DFT results

Crystal	Symmetry	System	Method	Computed ε(lowest unoccupied) − ε(highest occupied) [eV]
Sc3Ga2AlN6	P3m1	Hg substituting for Ga (site 1 of 2), 1 in 6	HSEsol	0.000
Na2LiSbO4	P-6m2	at a (0001) biaxial strain of -1%, indices referred to the ordered structure's axes	HSE06	0.019